Simulation summary

r2SCAN+rVV10 gives YPS (#62) a magnetic moment of 0.00 μB per atom. r2SCAN+U+rVV10 predicts that NiW₂Cl₈ (#12) has a magnetic moment of 0.00 μB per atom. r2SCAN meta-GGA predicts that W₃ReB₂ (#42) has a magnetic moment of 0.00 μB per atom. HSE06 hybrid DFT predicts that PbHfF6 (R-3m) has a magnetic moment of 0.00 μB per atom. r2SCAN meta-GGA predicts that Zr₁₅O₂ (#162) has a magnetic moment of 0.00 μB per atom. DFT (PBE) predicts that Zr4GeAsTe4 (P2/m) has a magnetic moment of 0.00 μB per atom. r2SCAN meta-GGA predicts that LiCo₃Rh₄ (#229) has a magnetic moment of 1.35 μB per atom. HSE06 hybrid DFT predicts that CsAgPO₄ (#67) has a magnetic moment of 0.00 μB per atom. r2SCAN meta-GGA predicts that BaGdLuO4 (Cmcm) has a magnetic moment of 0.00 μB per atom. r2SCAN+U gives CaCo₂O₄ (#63) a magnetic moment of 0.00 μB per atom. r2SCAN meta-GGA predicts that LiSr₂NI₂ (#164) has a magnetic moment of 0.00 μB per atom. r2SCAN meta-GGA gives Mn₃Al₅ (#139) a magnetic moment of 0.35 μB per atom. r2SCAN meta-GGA predicts that K₂PdAs₂ (#63) has a magnetic moment of 0.11 μB per atom. r2SCAN+rVV10 gives BaHfF₆ (#51) a magnetic moment of 0.00 μB per atom. r2SCAN meta-GGA predicts that LuMg₂In (#123) has a magnetic moment of 0.00 μB per atom. r2SCAN+rVV10 predicts that IrO(OH) (#31) has a magnetic moment of 0.00 μB per atom.